Computed values

1. BaCaMgSbP (No. 36), temp. 600 K: r2SCAN+rVV10 cubic forces at classical thermal displacements percent of harmonic 26, four phonon percent of heat carrying phonons scattering 8, tunnelling percent of conductivity 9
2. Sc6WO12 (No. 148), W 4f level, reference: tungsten, in space group 229: r2SCAN binding energy from the valence band top 33.09 eV, binding energy shift 1.69 eV, initial state part of the shift 0.32 eV, screening part of the shift 1.38 eV
3. KMgIrCl6 (No. 163), temp. 300 K: r2SCAN+rVV10 frequency below which heat is carried in 100 nm grains (50%) 39 cm-1, frequency below which heat is carried in 100 nm grains (90%) 108 cm-1
4. Ni2CoTeO6 (R3), at 300 K: r2SCAN+U median free path (heat carriers) 61 nm, median speed (heat carriers) 3.4 km/s, median lifetime (heat carriers) 15 ps